| Compound | Space group | System | Theory | Remark | Result |
|---|---|---|---|---|---|
| InGa4P2Sb3 | R3m | (11-20) surface, 8.4 Å film | DFT (PBEsol) | - | CBM depth below vacuum 4.05 eV |
| ZrTiNi2InSb | Fdd2 | - | DFT (PBEsol) | doubtful | hole effective mass mh* harmonically averaged over directions 1.005 mₑ |
| LaAu₉Zn₃ | #2 | V_Au⁰ center (12-fold site), calculated in a cell of 26 atoms | DFT (PBEsol) | - | average DOS within approximately ±0.4 eV of the Fermi level 0.353 states/eV per atom |
| TiMn2O6 | P-31m | (10-10) surface, 16.5 Å film | hybrid DFT (HSE06) | not the ground state | E_vac − E_VBM 6.81 eV |
| (010)-oriented Mg₂Cu surface | #70 | t_film = 8.9 Å | BEEF-vdW | - | average DOS within approximately ±0.2 eV of the Fermi level 0.406 states/eV per atom |
| Si2CGe | Fmm2 | (110) surface, 9.7 Å film | DFT (PBEsol) | - | surface energy 1.16 J m-2 |
| MoFe4 | I4/m | (110) surface, 18.0 Å film | DFT (r2SCAN) | doubtful | average DOS within approximately ±0.2 eV of the Fermi level 0.592 states/eV per atom; degree of spin polarisation around EF -6.02 %; maximum atom-resolved spin moment 2.904 μB |
| MgLaCuAsP | #8 | - | DFT (r2SCAN) | doubtful | me* 0.51 mₑ |
| Sr2MgAg | Fm-3m | - | hybrid DFT (HSE06) | - | average DOS within approximately ±0.4 eV of the Fermi level 0.711 states/eV per atom |
| (101̄0)-oriented Y₂ZrRh₃ surface | #164 | t_film = 12.2 Å | MS-B86bl | doubtful: it includes the strain energy of another functional's geometry | surface energy 1.34 J m-2 |
| TiPd₂Zn₃ | #99 | Li_Zn center (next to 5 Pd, 1 Ti and 8 Zn), 1 out of 12 | DFT (r2SCAN) | - | average DOS within approximately ±0.4 eV of the Fermi level 0.455 states/eV per atom; degree of spin polarisation around EF 5.97 %; maximum atom-resolved spin moment 0.612 μB |
| VSn₂ | #180 | - | DFT (PBEsol) | - | ΔEf 0.07 eV atom⁻¹ |